4H-SiC, complex of a Si-on-C antisite defect and Si-site vanadium, 4H polytype, charge -1, spin 1, on the quasi-cubic site of C and the quasi-cubic site of Si, about C3v symmetry, nucleus: V with 4 C at 2.00 to 2.42 Å and 4 Si at 2.28 to 2.65 Å, part of the defect and with the most spin | r2SCAN on HSE06 geometries (remark: not checked against measurements) | quadrupole coupling eQVzz/h of ⁵¹V 2.62 MHz
monoclinic HfO2 (P21/c), vanadium (V, which isn't a vacancy) on Hf's site, charge -2, spin 3/2, about C1 symmetry, nucleus: V with 6 O at 2.04 to 2.29 Å, part of the defect and with the most spin | r2SCAN on HSE06 geometries (remark: not checked against measurements) | quadrupole coupling eQVzz/h of ⁵¹V 0.68 MHz